First-principles data

Within r2SCAN, tetragonal AlGa2Fe5 (I4/mmm) is found to have an aluminum 3p occupation number per atom of 2.6 and a barycentre of the filled part of the Al 3p band referenced to the Fermi energy of -4.03 eV.

Within r2SCAN+rVV10, monoclinic C14H16N2 (P21/c) is found to have a carbon 2p occupation number per atom of 2.8, a centre of gravity of the occupied C 2p states with respect to the top of the valence band of -5.41 eV, a hydrogen 1s occupation number per atom of 0.7, a centre of gravity of the occupied H 1s states with respect to the top of the valence band of -6.41 eV, a nitrogen 2p occupation number per atom of 3.6 and a centre of gravity of the occupied N 2p states with respect to the top of the valence band of -5.45 eV.

Within r2SCAN+rVV10, Rb2CePmSe4 (P2/m) is found to have a rubidium 4p occupation number per atom of 6.0, a centre of gravity of the occupied Rb 4p states with respect to the top of the valence band of -11.67 eV, a cerium 5d occupation number per atom of 1.7, a cerium 4f occupation number per atom of 1.2, a centre of gravity of the occupied Ce 4f states with respect to the top of the valence band of -0.20 eV and a promethium 5d occupation number per atom of 1.8.

Within r2SCAN+rVV10, orthorhombic HfLi2Fr2Po4 (C222) is found to have a hafnium 5d occupation number per atom of 2.8, a centre of gravity of the occupied Hf 5d states with respect to the top of the valence band of -1.76 eV, a polonium 6p occupation number per atom of 4.8 and a centre of gravity of the occupied Po 6p states with respect to the top of the valence band of -1.60 eV.

Within r2SCAN+U, MnTiGeO6 (P42nm) is found to have a germanium 4p occupation number per atom of 0.9, a centre of gravity of the occupied Ge 4p states with respect to the top of the valence band of -5.33 eV, an oxygen 2p occupation number per atom of 4.9 and a centre of gravity of the occupied O 2p states with respect to the top of the valence band of -3.21 eV.

Within r2SCAN+rVV10, triclinic AgC3N2H6S (P-1) is found to have a hydrogen 1s occupation number per atom of 0.6, a centre of gravity of the occupied H 1s states with respect to the top of the valence band of -5.67 eV, a sulfur 3p occupation number per atom of 4.3 and a centre of gravity of the occupied S 3p states with respect to the top of the valence band of -3.06 eV.

LaAu3Zn (Pnma) was studied in r2SCAN, where its lanthanum 5d occupation number per atom equals 2.4, its barycentre of the filled part of the La 5d band referenced to the Fermi energy equals -3.01 eV, its lanthanum 4f occupation number per atom equals 0.2, its barycentre of the filled part of the La 4f band referenced to the Fermi energy equals -2.49 eV, its gold 5d occupation number per atom equals 9.7 and its barycentre of the filled part of the Au 5d band referenced to the Fermi energy equals -4.62 eV.

Within r2SCAN, monoclinic AlV (P21/m) is found to have a vanadium 3d occupation number per atom of 4.0, a barycentre of the filled part of the V 3d band referenced to the Fermi energy of -1.90 eV, an aluminum 3p occupation number per atom of 2.4 and a barycentre of the filled part of the Al 3p band referenced to the Fermi energy of -3.77 eV.

Na2Si2O5 (P21/c) was studied in r2SCAN, where its silicon 3p occupation number per atom equals 0.9, its centre of gravity of the occupied Si 3p states with respect to the top of the valence band equals -4.32 eV, its oxygen 2p occupation number per atom equals 5.2 and its centre of gravity of the occupied O 2p states with respect to the top of the valence band equals -2.33 eV.

Within r2SCAN, tetragonal Rh4BaSb2O12 (I4/m) is found to have a barium 5p occupation number per atom of 5.9, a centre of gravity of the occupied Ba 5p states with respect to the top of the valence band of -12.79 eV, a rhodium 4d occupation number per atom of 7.3, a centre of gravity of the occupied Rh 4d states with respect to the top of the valence band of -2.50 eV, an antimony 5s occupation number per atom of 0.8 and a centre of gravity of the occupied Sb 5s states with respect to the top of the valence band of -9.10 eV.

orthorhombic Al2CoSc8 (Immm) was studied in r2SCAN, where its scandium 3d occupation number per atom equals 1.9, its barycentre of the filled part of the Sc 3d band referenced to the Fermi energy equals -1.36 eV, its cobalt 3d occupation number per atom equals 7.9, its barycentre of the filled part of the Co 3d band referenced to the Fermi energy equals -2.15 eV, its aluminum 3p occupation number per atom equals 2.9 and its barycentre of the filled part of the Al 3p band referenced to the Fermi energy equals -1.93 eV.

tetragonal CrMn2F6 (P42/mnm) was studied in r2SCAN+U, where its manganese 3d occupation number per atom equals 5.1, its centre of gravity of the occupied Mn 3d states with respect to the top of the valence band equals -3.71 eV, its chromium 3d occupation number per atom equals 4.3, its centre of gravity of the occupied Cr 3d states with respect to the top of the valence band equals -1.79 eV, its fluorine 2p occupation number per atom equals 5.7 and its centre of gravity of the occupied F 2p states with respect to the top of the valence band equals -6.48 eV.

Within r2SCAN+rVV10, trigonal Bi2Pb5Se8 (P-3m1) is found to have a lead 6s occupation number per atom of 1.9, a centre of gravity of the occupied Pb 6s states with respect to the top of the valence band of -7.49 eV, a lead 6p occupation number per atom of 1.6, a bismuth 6s occupation number per atom of 2.0, a centre of gravity of the occupied Bi 6s states with respect to the top of the valence band of -10.63 eV and a bismuth 6p occupation number per atom of 2.3.

Within r2SCAN+rVV10, monoclinic SrLiCsI4 (P21/m) is found to have a cesium 5p occupation number per atom of 6.0, a centre of gravity of the occupied Cs 5p states with respect to the top of the valence band of -7.45 eV, an iodine 5p occupation number per atom of 5.7 and a centre of gravity of the occupied I 5p states with respect to the top of the valence band of -1.23 eV.

rhombohedral SnGa8Ag6 (R-3) was studied in r2SCAN, where its tin 5s occupation number per atom equals 1.7, its barycentre of the filled part of the Sn 5s band referenced to the Fermi energy equals -6.63 eV, its tin 5p occupation number per atom equals 2.4 and its barycentre of the filled part of the Sn 5p band referenced to the Fermi energy equals -3.15 eV.

Within r2SCAN, tetragonal InCu2LaGe (P4/nmm) is found to have a germanium 4p occupation number per atom of 3.3 and a barycentre of the filled part of the Ge 4p band referenced to the Fermi energy of -2.72 eV.

monoclinic Au2Cs6OCl2 (C2/m) was studied in r2SCAN+rVV10, where its chlorine 3p occupation number per atom equals 5.8 and its centre of gravity of the occupied Cl 3p states with respect to the top of the valence band equals -3.25 eV.

Within r2SCAN, orthorhombic Ga3IrSr (Cmcm) is found to have an iridium 5d occupation number per atom of 8.2, a barycentre of the filled part of the Ir 5d band referenced to the Fermi energy of -2.41 eV, a gallium 4s occupation number per atom of 1.2, a barycentre of the filled part of the Ga 4s band referenced to the Fermi energy of -6.25 eV, a gallium 4p occupation number per atom of 2.2 and a barycentre of the filled part of the Ga 4p band referenced to the Fermi energy of -3.02 eV.

Within r2SCAN+rVV10, monoclinic C14H9BrOS (P21) is found to have a sulfur 3p occupation number per atom of 3.9, a centre of gravity of the occupied S 3p states with respect to the top of the valence band of -2.99 eV, a bromine 4p occupation number per atom of 5.0 and a centre of gravity of the occupied Br 4p states with respect to the top of the valence band of -2.74 eV.

hexagonal Ti4C2PS (P-6m2) was studied in r2SCAN, where its titanium 3d occupation number per atom equals 2.8, its barycentre of the filled part of the Ti 3d band referenced to the Fermi energy equals -2.83 eV, its carbon 2p occupation number per atom equals 3.4, its barycentre of the filled part of the C 2p band referenced to the Fermi energy equals -3.34 eV, its phosphorus 3p occupation number per atom equals 3.8 and its barycentre of the filled part of the P 3p band referenced to the Fermi energy equals -3.24 eV.

AgNpTiO6 (P-31c) was studied in r2SCAN, where its titanium 3d occupation number per atom equals 1.9, its centre of gravity of the occupied Ti 3d states with respect to the top of the valence band equals -3.76 eV, its oxygen 2p occupation number per atom equals 4.6 and its centre of gravity of the occupied O 2p states with respect to the top of the valence band equals -3.29 eV.

Within r2SCAN, monoclinic ZnTlCsF4 (P21/m) is found to have a zinc 3d occupation number per atom of 9.9, a centre of gravity of the occupied Zn 3d states with respect to the top of the valence band of -3.68 eV, a fluorine 2p occupation number per atom of 5.7 and a centre of gravity of the occupied F 2p states with respect to the top of the valence band of -2.50 eV.

Within r2SCAN, Eu2CmTaO6 (P21/c) is found to have a europium 5d occupation number per atom of 0.8, a centre of gravity of the occupied Eu 5d states with respect to the top of the valence band of -5.77 eV, a europium 4f occupation number per atom of 6.9, a centre of gravity of the occupied Eu 4f states with respect to the top of the valence band of -0.12 eV, a Cm 6d orbital occupancy per atom of 1.2 and a centre of the filled Cm 6d band with respect to the valence band maximum of -6.06 eV.

Within r2SCAN+U+rVV10, triclinic CrAg2Cl6 (P-1) is found to have a silver 4d occupation number per atom of 9.7, a barycentre of the filled part of the Ag 4d band referenced to the Fermi energy of -2.69 eV, a chromium 3d occupation number per atom of 4.5, a barycentre of the filled part of the Cr 3d band referenced to the Fermi energy of -2.96 eV, a chlorine 3p occupation number per atom of 5.4 and a barycentre of the filled part of the Cl 3p band referenced to the Fermi energy of -3.00 eV.